First-principles data

When an Os (0001)/La2SiO5 (−101) (X1 oxyorthosilicate type) stack is calculated with r2SCAN+rVV10, the spacing is 2.11 Å.
We ran r2SCAN+rVV10 with HSE06 band edges on a film of face-centered cubic Ag (110) on orthorhombic KCuO2 (010) (remark: this method failed a lab check: a barrier's change between two metals on one substrate) and found that its electron barrier is 0.661 eV and its hole barrier is 2.28 eV.
When a trigonal Rb2PtC2 (10-10)/hexagonal MoS2 (0001) junction is calculated with r2SCAN+rVV10 with HSE06 band edges, the valence offset (film less substrate) is 1.32 eV and the conduction offset (film less substrate) is 1.36 eV.
When a tetragonal Pr2O2Te (103)/rhombohedral RbLuSe2 (10-14) junction is calculated with r2SCAN+rVV10 with HSE06 band edges (remark: 4f levels left out), the valence offset (film less substrate) is 0.447 eV and the conduction offset (film less substrate) is 0.0393 eV.
We ran r2SCAN+rVV10 with HSE06 band edges on Pm-3m SrTiO3(100) on Cmc21 Cs2S3(010) and found that its valence offset (film less substrate) is -1.61 eV and its conduction offset (film less substrate) is -0.687 eV.
When a cubic pyrochlore Ca2Ta2O7 (110)/t-ZrO2 (001) junction, lattice match 3 is calculated with r2SCAN+rVV10 with HSE06 band edges, the valence offset (film less substrate) is 1.25 eV and the conduction offset (film less substrate) is -0.731 eV.
When a film of rutile-type IrO2 (110) on hexagonal AlN (10-10) is calculated with r2SCAN+rVV10, the shortest distance across is 1.49 Å and the interface dipole is 1.23 eV.
When a tetragonal GeO2 (100)/cubic SrS (100) junction is calculated with r2SCAN+rVV10 with HSE06 band edges, the valence offset (film less substrate) is -1.50 eV and the conduction offset (film less substrate) is -1.17 eV.
When two-layer PbBi2Se4 is calculated with r2SCAN+rVV10, the normal stiffness is 35.1 GPa/nm, the shear stiffness is 17.7 GPa/nm and the gap between the layers' outermost nuclei is 2.77 Å.
We ran r2SCAN+rVV10 on I4/mmm Ba4As2O(001) on P21/c La2SiO5(100) and found that its work of separation is 1.24 J/m², its shortest distance across is 2.72 Å and its interface dipole is 0.337 eV.
We ran HSE06 with spin–orbit coupling on In0.25Al0.125Ga0.625As/Al0.625Ga0.375As0.75Sb0.25 on a (001) GaAs substrate and found that its electron barrier from the first layer into the second is 0.351 eV, its hole barrier from the first layer into the second is -0.0873 eV, its calculated first layer's gap is 1.16 eV and its calculated second layer's gap is 1.42 eV.
When a film of cubic ZrIr3 (100) on half-Heusler YNiSb (100) is calculated with r2SCAN+rVV10 with HSE06 band edges (remark: this method failed a lab check: a barrier's change between two metals on one substrate), the electron barrier is 0.332 eV and the hole barrier is 0.0683 eV.
When a TiN (001)/TiO2 (001) (anatase structure) stack is calculated with r2SCAN+rVV10 with HSE06 band edges, the electron barrier is 0.00515 eV.
We ran r2SCAN+rVV10 with HSE06 band edges on a film of face-centered cubic Au (110) on orthorhombic Ba2ZnSb2 (011), lattice match 4 (remark: this method failed a lab check: a barrier's change between two metals on one substrate) and found that its electron barrier is 0.574 eV and its hole barrier is 0.0415 eV.
When a film of face-centered cubic Pb (111) on trigonal GaPO4 (0001), lattice match 3 is calculated with r2SCAN+rVV10 with HSE06 band edges (remark: this method failed a lab check: a barrier's change between two metals on one substrate), the electron barrier is 2.31 eV and the hole barrier is 4.40 eV.
We ran r²SCAN on trigonal WAlGe in P3_212 (remark: the crystal is unstable) and found that its energy given off on taking up solid Al is 0.30 eV per Al atom.